Calculated properties

According to PET-MAD-S 1.6 (machine-learned potential), Hf3Zr3TiN7 [I4mm] has an elastic modulus C44 of 95.66 GPa, a VRH Poisson's ratio of 0.252, a polycrystalline longitudinal elastic wave velocity vl of 6.402 km s⁻¹, a transverse acoustic velocity vT in polycrystalline form of 3.686 km s⁻¹ and a Debye temperature from elastic constants of 538.0 K.